First-principles data

compound; space group; case; functional; result
W2HfC2; Immm, #71; -; DFT-r2SCAN; mean density of states in a window of roughly ±0.2 eV centred on EF 0.501 states/eV per atom
In4N2PAs; P3m1; -; DFT-HSE06; mean density of states in a window of roughly ±0.2 eV centred on EF 0.065 states/eV per atom
RuTaSi; Cmcm, #63; -; HSEsol+SOC; mean density of states in a window of roughly ±0.2 eV centred on EF 0.438 states/eV per atom
MgY3N; Pm-3m; on the lattice of MgSc3N; WC; mean density of states in a window of roughly ±0.2 eV centred on EF 0.799 states/eV per atom
CuRuHfSi2; I-4m2, #119; -; TM; mean density of states in a window of roughly ±0.2 eV centred on EF 0.648 states/eV per atom
InNi2La; R-3m, #166; -; HSE12s+SOC; "mean density of states in a window of roughly ±0.2 eV centred on EF 0.540 states/eV per atom; average vF 5.178 10⁵ m/s"
W3Ta5; Cmmm, #65; -; DFT-r2SCAN; mean density of states in a window of roughly ±0.2 eV centred on EF 0.864 states/eV per atom
CuRuMo2; Cmmm, #65; -; GAM; "mean density of states in a window of roughly ±0.2 eV centred on EF 0.708 states/eV per atom; average vF 4.297 10⁵ m/s"
Au3Mo; Pmmn, #59; -; r2SCAN-L; "mean density of states in a window of roughly ±0.2 eV centred on EF 0.886 states/eV per atom; spin polarization near EF 51.55 %; max. atomic spin moment ms 1.108 Bohr magnetons"
PtPd2Nb; P4/mmm, #123; -; DFT (LDA); "mean density of states in a window of roughly ±0.2 eV centred on EF 1.410 states/eV per atom; average vF 2.401 10⁵ m/s"
ZnNiY2; Fm-3m, #225; -; SOGGA; "mean density of states in a window of roughly ±0.2 eV centred on EF 0.591 states/eV per atom; average vF 4.370 10⁵ m/s; G_VRH 37.47 GPa; modulus of elasticity (Hill average) 97.27 GPa; elastic constant C11 128.7 GPa; elastic constant C12 55.99 GPa"
Al2GaHf; P4/mmm, #123; -; DFT-HSE06; "mean density of states in a window of roughly ±0.2 eV centred on EF 0.429 states/eV per atom; G_VRH 52.55 GPa; modulus of elasticity (Hill average) 135.1 GPa; elastic constant C11 176.4 GPa; elastic constant C12 83.35 GPa; elastic constant C13 67.79 GPa"